DFT results

formula & space group & case & theory & remark & result \\
\hline
Ga$_{2}$O$_{3}$ (gallia) & - & interstitial C diffusion, β-phase, net charge +4 & RPA+ on HSE06's orbitals & this method missed its lab check & diffusion barrier along [0 1 0] 1.45 eV \\
ZrO2 & P21/c & Si migration by the vacancy mechanism, monoclinic, on Zr's site, paired with a vacancy of Zr, charge -4 & DFT (r2SCAN) & - & E$_{mig}$ within the (0 1 -1) plane 4.53 eV; highest solute-jump saddle-point energy E$_{sp}$ 4.19 eV; upper bound to the energy barrier for migration in three dimensions 4.65 eV \\
HfSiO4 & I41/amd & Pt migration by the interstitial mechanism, zircon-type, charge +2 & DFT (r2SCAN) & - & migration energy barrier along the [0 0 1] direction 1.14 eV; upper bound to the energy barrier for migration in three dimensions 2.65 eV \\
CaF2 & - & N migration by the interstitial mechanism, fluorite-type, charge -1, unpaired electrons: 2 & RPA+ on r²SCAN's orbitals & this method missed its lab check & migration energy for three-dimensional diffusion 0.65 eV \\